First-principles data

Task: estimate the MACE-MPA-0 (machine-learned potential) result for the ZnMgO2 (11-20) surface (R-3m) (4.5 Å thick layer).
Answer: surface energy 1.79 J m-2

Task: estimate the PBEsol result for the NbP (110) surface (I41md) (5.9 Å thick layer).
Answer: surface energy 2.49 J m-2